Calculated properties

crystal	system	method	remark	minimum intra-cluster Bi-Bi bond length [Å]	shortest interatomic distance to Si in the surface [Å]	net Bader charge of the cluster [e]	Σm_Hirshfeld over the cluster atoms (spin only) [μB]	adhesion energy from a single-point free-cluster reference at the supported geometry (positive if bound) [eV]
Bi_2 cluster on bare TiSi$_2$(001) with the C54 (Strukturbericht) structure	lowest form found, including any reaction with the surface	r²SCAN+rVV10	it reacts with the surface, and a lower structure may well be missing; the thin slab distorts; the surface is metastable, as it has a lower form	3.36	2.68	-0.56	0.0	5.19